Simulation summary

| formula | space group | experiment | functional | remark | result |
|---|---|---|---|---|---|
| Ca2MnO4 | I4/mmm | density 4.067 g/cm³ (K2NiF4 type, powder, 298 K, from measured lattice constants, X-ray density) | r2SCAN+U | - | ΔE_hull 7 meV per atom; density 4.11 g/cc |
| Ca4Pd5Sr | P4/mmm | - | r2SCAN | - | spectral reflectance R(λ) at 450 nm 47 %; spectral reflectance R(λ) at 550 nm 66 %; spectral reflectance R(λ) at 633 nm 72 %; spectral reflectance R(λ) at 650 nm 73 % |
| AsGePd2 | Pmc21 | - | r2SCAN | - | absorptive part of the interband relative permittivity at 0.5 eV 83; absorptive part of the interband relative permittivity at 0.75 eV 62; absorptive part of the interband relative permittivity at 1 eV 40; absorptive part of the interband relative permittivity at 1.25 eV 34; absorptive part of the interband relative permittivity at 1.5 eV 22; absorptive part of the interband relative permittivity at 2 eV 17 |
| IrLiMgO4 | Imma | - | r2SCAN shifted to the HSE06 gap | - | calculated energy difference ΔE (absorption onset minus band gap) 0.36 eV; direct absorption onset at α = 10 μm⁻¹ 2.66 eV; direct optical absorption coefficient α at λ = 589 nm 0.00 per μm; ideal PCE at 0.5 μm absorber thickness (direct transitions only) 13.6 % |
| Co3O6Tl | C2/m | - | r2SCAN+U | - | conduction-band density-of-states effective mass 1.9 mₑ; effective density of states for electrons at room temperature 6.7e+19 per cm³; gap to the next-higher conduction band 1.46 eV; mh 3.1 mₑ; density of states effective mass of holes 9.4 mₑ; Nv at room temperature 7.2e+20 per cm³ |
| ClCs2I5Pa | I4mm | - | r2SCAN+rVV10 shifted to the HSE06 gap | - | direct absorption onset at α = 1 μm⁻¹ 4.23 eV; calculated energy difference ΔE (absorption onset minus band gap) 0.98 eV; direct absorption onset at α = 10 μm⁻¹ 5.25 eV; direct optical absorption coefficient α at λ = 589 nm 0.00 per μm; ideal PCE at 0.5 μm absorber thickness (direct transitions only) 0.1 % |
| HfMn2O8W | Cmmm | - | r2SCAN+U | - | B0 161 GPa |
| Cl5FTl2U | Cm | - | r2SCAN+rVV10 | - | ΔE_hull 39 meV per atom; atomisation energy per atom 4.02 eV per atom; density 5.55 g/cc; formation energy per atom including spin-orbit coupling -1.957 eV per atom |
| Ir3SiY2 | P63/mmc | - | r2SCAN | - | avg. Bader charge (Y) 1.66 e; avg. Bader charge (Ir) -1.31 e; avg. Bader charge (Si) 0.60 e |
| CuFeO6Sr2 | Fm-3m | - | r2SCAN+U | - | volume 11.3 Å³/atom |
| VSbS2 | C2/c | - | r2SCAN | - | elastic constant C44 20.8 GPa; elastic constant C55 12.8 GPa; elastic constant C66 5.1 GPa; elastic constant C15 16.7 GPa; elastic constant C25 -2.9 GPa; elastic constant C35 -6.8 GPa |
| BiCa2PSr | P4/mmm | - | HSE06 | - | calculated direct gap Eg^dir 0.39 eV; calculated SOC-corrected band gap 0.00 eV |
| Ba2InZn2 | C2/m | - | r2SCAN | - | mean imaginary part of the interband dielectric function from 800 to 2500 nm 29 |
| KTaH2Cl8 | P-1 | - | r2SCAN+rVV10 | - | avg. Bader charge (K) 0.89 e; avg. Bader charge (Ta) 2.63 e; avg. Bader charge (H) 0.37 e; avg. Bader charge (Cl) -0.53 e |
| AgB2F8In | P-3 | - | r2SCAN | - | ΔE_hull 48 meV per atom; atomisation energy per atom 4.66 eV per atom; density 3.66 g/cc |
| Pd13Si2 | P-1 | - | r2SCAN | metallic, and in good metals electrons carry most of the heat | B/G 4.45; longitudinal sound velocity vL 4.41 km s⁻¹; transverse sound velocity 1.83 km s⁻¹; average sound velocity 2.08 km s⁻¹; ΘD 252 K; minimum lattice contribution to the thermal conductivity 0.75 W/m·K |
| HgK4P2 | R-3m | - | r2SCAN+rVV10 shifted to the HSE06 gap | - | n(0) 2.28; electronic dielectric constant 5.19; refractive index at 589 nm 2.74; long-wavelength Δn 0.702; Δn at 589 nm 1.254; direct absorption onset at α = 1 μm⁻¹ 2.28 eV |
| Cs3I9Nb2 | P63/mmc | - | r2SCAN+rVV10 | - | magnetization M 0.00 μB per atom |
| Cs3KPu2Br9 | P-1 | - | r2SCAN+U | - | potassium electric field gradient (Vzz) -0.53 ×10²¹ V/m²; EFG asymmetry (K) 0.09; magnitude of e²qQ/h at the K site 0.771 MHz; frequency of the uppermost K NQR line 0.386 MHz |
| CrMoNiRh | Pmmm | - | r2SCAN | - | number of 4d electrons per molybdenum atom in filled states 5.3; occupied Mo 4d band center relative to the Fermi level -2.96 eV; number of 3d electrons per chromium atom in filled states 5.0; occupied Cr 3d band center relative to the Fermi level -2.15 eV; number of 3d electrons per nickel atom in filled states 8.7; occupied Ni 3d band center relative to the Fermi level -2.28 eV |
| Br8Mn3Tl2 | C2/m | - | r2SCAN+U+rVV10 | - | magnetization M 0.00 μB per atom |
| Ba2InSbTe5 | Pnma | - | r2SCAN+rVV10 | - | average Bader volume of Ba 28.6 Å3; average Bader volume of In 23.4 Å3; average Bader volume of Sb 26.4 Å3; average Bader volume of Te 43.7 Å3 |
| Cr3La2O12 | Fddd | - | r2SCAN shifted to the HSE06 gap | - | direct absorption onset at α = 1 μm⁻¹ 3.67 eV; calculated energy difference ΔE (absorption onset minus band gap) 0.08 eV; direct absorption onset at α = 10 μm⁻¹ 4.22 eV; direct optical absorption coefficient α at λ = 589 nm 0.00 per μm; ideal PCE at 0.5 μm absorber thickness (direct transitions only) 0.6 % |
| As2C2TaTi3 | P3m1 | - | r2SCAN | - | D(EF) 0.48 per eV per atom |